Q: What does r2SCAN+rVV10//rev-vdW-DF2 give for HCHO* → HCO* + H* on Ir(111) already carrying 2.9 × 10¹⁴ PF3/cm² (1.03 nm² cell) (remark: not checked against measurements)?
A: The reaction energy E_rxn, non-interacting separate adsorbates is -0.68 eV.

Task: estimate the hybrid DFT (HSE06) result for interstitial oxygen near the interface between Si4O5N2 and Si(001) (2.7 Å into the amorphous Si4O5N2 from interface 1, bonded to 1 N + 1 Si at charge 0, bonded to 2 Si at charge -2) (remark: one site in one model; not converged with the cell's size; this method missed its lab check; includes rebonding).
Answer: ΔQ (0/-1) 6.2 amu^½ Å

Q: What does r2SCAN ΔSCF on r2SCAN+rVV10 geometries give for a C atom (in C4H11NSi; bonded to 3 H and C; 3.3 Å above the adsorbate-free surface's top heavy atom) of reacted SiH3(NEt2) (split into C4H11NSi (on O and Ru) and 2 × H (on Ru)) on O(2×2)/Ru(0001) surface with hcp-site O at 1/4 ML coverage (coverage 0.99 per nm²) (remark: not checked against measurements; other products may be lower)?
A: The initial-state part of the C 1s shift (relative to C bonded to 3 H and C in gaseous SiH3(NEt2), after adding the adsorbate-free surface's work function) is 1.24 eV.

Task: estimate the r2SCAN+rVV10 result for the reaction Si-O + H2S → Si-SH + H-O of one molecule with one Si-O bond in methylated silica glass (SiCOH) with three Si atoms per methyl group (simulation cell Si30C10O55H30) (at one 1.62 Å bond picked as typical, with the attacked Si bonded to 4 O, and the leaving O to 2 Si at an angle of 137° to the bond, in the product) (remark: the glass is a bond-switching model; the attacked bond doesn't fully break).
Answer: net atomic charge on the attacked Si (Bader) 3.14 e, Bader effective charge of the departing O atom -1.53 e, Bader charge on the S atom of the molecule -0.64 e and QTAIM charge of the transferred H atom 0.67 e

Task: estimate the DFT-LDA result for Sr-substituted polar orthorhombic ZrO2 with Sr on 6.25% of cation sites and 3.12% of the O sites vacant to compensate it ((001) film at -2% biaxial strain, one quasi-random Zr30Sr2O62 cell, uniform polarization reversal with oxygen crossing the cation planes, through Pbcm) (remark: the same calculation in r2SCAN+rVV10 missed its lab check; real films switch at far lower fields).
Answer: E_c,int from the path's maximum slope, forward direction 19.0 MV/cm and E_c,int from the path's maximum slope, backward direction 18.2 MV/cm

Task: estimate the r2SCAN+rVV10 result for one H2O molecule in MgAl2O4 in non-crystalline form (at one cell's bottleneck, centred 1.09 Å from the nearest atom of the undisturbed glass, closest contact H to O 1.47 Å, at the transition state) (remark: a learned potential made the glass; bonds of the glass change; for the intact gas, which may also react with the glass; the gas reacts beyond the saddle).
Answer: sum of the net Bader charges of the molecule's atoms -0.10 e, max. bond length (molecule) 1.011 Å, largest single-atom displacement of the glass network 1.04 Å and strain energy of the glass network 2.73 eV

Task: estimate the LC-ωPBE-D3(BJ)/SMD//B3LYP-D4 result for the breaking of the Ti-O bond in a cluster model of TiO2, Ti(OH)F2-OTi(OH)3, by HF with H3O⁺ participation in the aqueous phase (3 further explicit waters, etchant at 1 mol/L, its parts already together, an alternative to the lowest path found, a path on which the metal first binds the new group) (remark: this method missed its lab check; the metal has fewer neighbors than in many solids, so may react far more easily than its film; the metal may hold too few waters; ωB97M-V's barriers on metals are below measured ones; forms with a further bridge, which can be much lower, were left out).
Answer: Gibbs free energy barrier at 25 °C (largest rise from the reactants or any preceding minimum) 60.2 kJ mol⁻¹

Task: estimate the r2SCAN+rVV10 on r2SCAN geometries result for an Ir atom inserted into amorphous Ta2O5 (charge +3, mean over cells) (remark: not checked against measurements; a learned potential made the glass; may be too low, as a lower state was found).
Answer: diffusion barrier for 10 Å of travel starting at the global-minimum site 2.75 eV

Q: What does DFT (r2SCAN) give for Zn at an W site in a-WSi2 (mean over sites) (remark: not checked against measurements; a learned potential made the glass; sites were chosen for an easy hop of the host's atom)?
A: The energy barrier for hopping into an adjacent W vacancy is 0.68 eV.

Task: estimate the r2SCAN+rVV10 result for the etch step (*NH)(*O)SiF2 + HF(g) + HF(g) → (*NH)SiF3 + *OH + HF(g) (HF breaking the Si-O back bond, with a second HF as the proton's relay; once the site has reacted with 1 HF) on amorphous Si2N2O with 1.7 × 10¹⁴ NH2/cm², 3.4 × 10¹⁴ OH/cm² and 3.4 × 10¹⁴ NH/cm² (at the Si that starts bonded to F at 1.58, F at 1.60, O at 1.62 and N at 1.68 Å, whose 1.62 Å bond breaks, 1.18 nm² cell) (remark: this method missed its lab check on barriers; a higher saddle may lie on the way; its edge-sharing tetrahedra may be unusually reactive; one patch of a glass that a learned potential made; one site of one small amorphous model; the saddle covers only a later part of the step; the surface is metastable, as it has a lower form).
Answer: ΔE‡ measured from the separated reactants 0.19 eV

Q: What does LAK on r2SCAN geometries give for an In atom (bonded to 5 O and 1 H; to 6 O without the defect; 2.04 Å from the defect) at interstitial H (charge -1; as H on metal; nearest metals In at 1.8 Å, In at 2.0 Å, Ga at 2.9 Å, In at 3.1 Å and In at 3.3 Å) in amorphous oxide of In and Ga in the atomic ratio 3:1 (remark: such values missed their lab check, which had only other elements; a learned potential made the glass; usually not the lowest form at this charge)?
A: The ¹¹⁵In NMR quadrupolar coupling parameter C_Q is -258 MHz.

Q: What does DFT (r2SCAN) give for an O atom (bonded to 2 In and 2 Zn at 2.04 to 2.31 Å) in amorphous oxide of In and Zn in the atomic ratio 2:1 (defect-free, quenched sample 7) (remark: such values missed their lab check; a learned potential made the glass)?
A: The ¹⁷O quadrupolar coupling constant C_Q is -2.95 MHz and the η_Q is 0.71.